[PET-MAD-S 1.6 (machine-learned potential)] Hf3 Rh1 Sb2 Zr3 [P-62m, No. 189] (remark: without LO-TO splitting): highest Γ-point phonon frequency = 191 cm^-1
[PBEsol] Ag3 Nb4 [P6/mmm, No. 191]: cell volume per atom = 17.3 Å^3/atom
[LAK] chalcopyrite MgSiP2, -4.5% uniaxial strain along [110]: orientationally averaged effective hole mass (harmonic average) = 0.495 m₀
[HISS] rocksalt NbC, +2.25% shear strain between [110] and [001] (remark: doubtful: the differences between the cells may be largely numerical noise or rounding): average DOS within approximately ±0.2 eV of the Fermi level = 0.269 states/eV per atom, mean Fermi velocity ⟨v_F⟩ = 10.95 10⁵ m/s
[PBEsol] MgCdPbHgSe4 [I-4], at 6 GPa: calculated minimum vertical band gap = 1.712 eV
[PBEsol] SnPb5S2Se4 [C2/m]: cell volume per atom = 27.1 Å^3/atom
[PBEsol] Ag1 S2 Sb1 [I41/amd, No. 141]: formation energy from the elements = -0.18 eV/atom [measured: Ag1 S2 Sb1 (phase not stated): formation enthalpy -103 kJ/mol (298 K, EMF)]
[MS-PBEl] 1T-SnSe2, -0.75% biaxial strain in the (10-10) plane: orientationally averaged effective hole mass (harmonic average) = 0.437 m₀